DFT results

Within r²SCAN+rVV10 shifted to the HSE06 gap, monoclinic Ac<sub>2</sub>HoK<sub>3</sub>Se<sub>6</sub> (space group C2/m, No. 12) is found to have a long-wavelength index of refraction of 2.20, a high-frequency dielectric constant ε<sub>∞</sub> of 4.86, a real part of the complex refractive index at 589 nm of 2.33, a Δn (long-wavelength limit) of 0.109, a birefringence (λ = 589 nm) of 0.143 and an Abbe number (ν<sub>d</sub>) of 13.
Within r²SCAN, Zr3N (space group R-3c) is found to have a bulk resistivity times mean free path along the axis where the product is largest of 19.2 ×10⁻¹⁶ Ω m².
tetragonal InPt<sub>2</sub>ScSr (space group I-4m2, No. 119) was studied in r²SCAN, where its color coordinate L* equals 72, its a* (CIELAB colour) equals 5, its CIELAB b* (+ yellow, − blue) equals 5 and its chroma (C*<sub>ab</sub>) equals 7.
rhombohedral SeSn<sub>2</sub>Te (space group R-3m, No. 166) was studied in r²SCAN+rVV10 (remark: metallic, and in good metals electrons carry most of the heat), where its B/G ratio equals 1.58, its longitudinal sound velocity equals 3.84 km s⁻¹, its shear sound velocity equals 2.25 km s⁻¹, its v<sub>m</sub> equals 2.49 km s⁻¹, its Debye temperature (Θ<sub>D</sub>) equals 241 K and its glass limit of κ<sub>lat</sub> equals 0.49 W m⁻¹ K⁻¹.
Within r²SCAN+rVV10, monoclinic La<sub>2</sub>Sb<sub>3</sub>Sc (space group C2/m, No. 12) is found to have a bulk resistivity times mean free path along the axis where the product is largest of 102 ×10⁻¹⁶ Ω m².
triclinic C<sub>20</sub>H<sub>22</sub>CuO<sub>4</sub> (space group P-1, No. 2) was studied in r²SCAN+rVV10, where its average Bader volume per Cu atom equals 11.2 Å3, its average Bader volume per H atom equals 6.4 Å3, its average Bader volume per C atom equals 9.6 Å3 and its average Bader volume per O atom equals 15.4 Å3.
Within r²SCAN, tetragonal Fe<sub>5</sub>Pt (space group P4/mmm, No. 123) is found to have a net magnetic moment μ of 2.44 μ_B/atom.
Zn2InCr3S8 (space group R-3m) was studied in r²SCAN shifted to the HSE06 gap, where its theoretical energy difference ΔE (absorption onset minus band gap) equals 0.23 eV, its optical absorption edge at 10 μm⁻¹ (direct transitions only) equals 2.84 eV, its direct contribution to the absorption coefficient at 589 nm equals 0.00 per μm and its maximum theoretical PV efficiency for a 0.5-micrometer-thick absorber (direct absorption only) equals 7.8 %.